Calculated properties

With r2SCAN+D3(BJ), we obtain for a neutral vacant Bi site (3-fold site) in BiCl (space group C2/m) (24-atom cell, Cl-rich) a formation energy of 0.0 eV.
With PET-OMAD-S (machine-learned potential), we obtain for a neutral Si vacancy in fluorite-type CoSi2 (space group Fm-3m) (24-atom cell, Si-rich) a formation energy of 2.8 eV.
With PBE, we obtain for a neutral vacant Y site in Y2AlSi2 (space group C2/m) (under +1.5% of biaxial strain in the (001) plane, 35-atom cell, from the pure elements) (remark: doubtful: it includes the strain energy of another functional's geometry) a formation energy of 4.1 eV.
Calculations on a neutral vacant B site (3-fold site) in BaB2S4 (space group Cc) (28-atom cell, from the pure elements) with PBEsol yield a formation energy of 2.7 eV.